gaseous MnI3, name: manganese triiodide
functional: binary-encounter-Bethe (BEB) theory on G0W0 levels//ωB97X-D3(BJ)
remark: not checked against measurements; spin-contaminated
σ_max (total electron-impact ionization): 19.6 Å²
electron energy E_max at peak ionization cross section: 56 eV